{"formula": "LiInCl₄", "case": "freestanding sheet", "xc": "HSE06", "calculated smallest valence-to-conduction band gap at the same k-point [eV]": 4.926}